formula	case	theory	remark	¹⁷O NMR quadrupolar coupling parameter C_Q [MHz]
non-crystalline InGaZnO4 formed by cooling at 3 kelvin per picosecond	O atom (bonded to 2 In and 1 Ga; 3.25 Å from the defect) at an O vacancy holding one H (charge +1; as H on metal; the missing O was bonded to 2 In and 1 Zn; nearest metals Zn at 1.8 Å, In at 2.1 Å, In at 2.1 Å, Ga at 3.3 Å and Zn at 3.5 Å)	LAK on r2SCAN geometries	such values missed their lab check; a learned potential made the glass	5.18